Formula & Symmetry & Functional & Remark & Heat of formation [eV/atom] & expt. \\
\hline
Sc$_4$InN$_5$ & No. 87 & GAM & - & -0.87 & - \\
Y$_2$AgP$_2$O & No. 12 & MACE-MPA-0 (machine-learned potential) & - & -1.69 & - \\
NiPtAl$_2$ & No. 123 & r²SCAN & - & -0.82 & - \\
BaSr2NiSi2O8 & P-3m1 & r²SCAN & - & -2.97 & - \\
SrHfO$_3$ & No. 148 & MS0 & - & -3.52 & SrHfO3 (monoclinic): formation enthalpy = -1827 kJ/mol \\
BaNiCu$_2$ & No. 160 & GGA-PBEsol & - & -0.01 & - \\
Ru3TiAl2 & P-3m1 & HSE & doubtful: it includes the strain energy of another functional's geometry & -0.95 & - \\
Mn$_2$Sn & No. 139 & RPA@PBEsol & doubtful: it includes the strain energy of another functional's geometry & 0.15 & - \\
TaW$_2$MoP$_4$ & No. 187 & mBEEF & - & -0.51 & - \\
Sr$_2$SeF$_2$ & No. 139 & GGA-PBEsol & - & -3.16 & - \\
MgCd2SSe2 & Cmc21 & SOGGA11 & - & -0.81 & - \\
ZrTaIr2 & Pm & GGA-PBEsol & - & -0.68 & - \\
Ta$_3$ZrC$_4$ & No. 187 & rSCAN & doubtful: it includes the strain energy of another functional's geometry & -0.70 & - \\
CaSnWO6 & P312 & MS-PBEl & - & -2.13 & - \\
Na$_3$H$_2$At & No. 139 & PET-MAD-S 1.6+D3(BJ) (machine-learned potential) & - & -0.63 & - \\
Ti$_7$In & No. 225 & r²SCAN & - & -0.02 & - \\